wurtzite ZnO (0001) slab model (space group P63mc, 2 cation layers, no substrate), 2×2 cell, with 1 × (O²⁻ added on the positive face and O²⁻ taken off on the negative face) per 36 Å² cell, faces named by its polarization as cut by r²SCAN+rVV10 (remark: not checked against measurements; the film left that phase as it relaxed, and what it became depends on the search; the phase may yet survive in DFT) => cation interlayer distance d_1,2, counted from the positive polar face 2.392 Å
m-HfO2 (011) slab in vacuum (P21/c, 8 cation layers), 1 O replaced by 2 F apiece on each surface per 37 Å² cell by r²SCAN+rVV10 (remark: not checked against measurements) => separation of cation layers 1 and 2 (layer 1 outermost, mean of the two faces) 1.412 Å, separation of cation layers 2 and 3 (layer 1 outermost, mean of the two faces) 2.198 Å, separation of cation layers 3 and 4 (layer 1 outermost, mean of the two faces) 1.505 Å, separation of cation layers 4 and 5 (layer 1 outermost, mean of the two faces) 2.158 Å
m-Hf0.5Zr0.5O2 (-111) slab in vacuum (P21/c, 5 cation layers), Hf/Zr in alternate layers, double-sided adsorption, 1 HF per side, cell area 44 Å² by r²SCAN+rVV10 (remark: not checked against measurements; sensitive to the arrangement of H) => out-of-plane distance between metal-ion layers 1 and 2, numbered from the termination with the higher vacuum level 3.121 Å, out-of-plane distance between metal-ion layers 2 and 3, numbered from the termination with the higher vacuum level 3.142 Å, out-of-plane distance between metal-ion layers 3 and 4, numbered from the termination with the higher vacuum level 3.143 Å, out-of-plane distance between metal-ion layers 4 and 5, numbered from the termination with the higher vacuum level 3.130 Å
a free-standing (0001) film of 6 cation layers cut from hexagonal (P-3m1) La2O3, indexed on a 3.9 × 3.9 × 6.1 Å cell, bare by r²SCAN+rVV10 (remark: not checked against measurements) => separation of cation layers 1 and 2 (layer 1 outermost, mean of the two faces) 2.985 Å, separation of cation layers 2 and 3 (layer 1 outermost, mean of the two faces) 3.096 Å, separation of cation layers 3 and 4 (layer 1 outermost, mean of the two faces) 2.977 Å
free-standing (112) slab of tetragonal (P42/nmc) ZrO2 with 8 cation layers, hkl for a 3.6 × 3.6 × 5.2 Å cell, ε_biax = -3%, bare by r²SCAN+rVV10 (remark: not checked against measurements; it may have no barrier to the lower form; only metastable) => separation of cation layers 1 and 2 (layer 1 outermost, mean of the two faces) 1.637 Å, separation of cation layers 2 and 3 (layer 1 outermost, mean of the two faces) 1.973 Å, separation of cation layers 3 and 4 (layer 1 outermost, mean of the two faces) 1.907 Å, separation of cation layers 4 and 5 (layer 1 outermost, mean of the two faces) 1.839 Å
free-standing TiO2 in the rutile structure (P42/mnm, (110) slab, thickness = 4 cation layers), 2 by 1 cell, each surface having taken up 1 NH3 for every 38 Å² by r²SCAN+rVV10 (remark: not checked against measurements) => separation of cation layers 1 and 2 (layer 1 outermost, mean of the two faces) 3.252 Å, separation of cation layers 2 and 3 (layer 1 outermost, mean of the two faces) 3.334 Å
free-standing (100) film of 6 cation layers cut from body-centred tetragonal (P42/mnm) GaN, clean slab, indexed to a 5.5 × 5.5 × 3.2 Å bulk cell by r²SCAN+rVV10 (remark: not checked against measurements) => separation of cation layers 1 and 2 (layer 1 outermost, mean of the two faces) 2.620 Å, separation of cation layers 2 and 3 (layer 1 outermost, mean of the two faces) 2.708 Å, separation of cation layers 3 and 4 (layer 1 outermost, mean of the two faces) 2.721 Å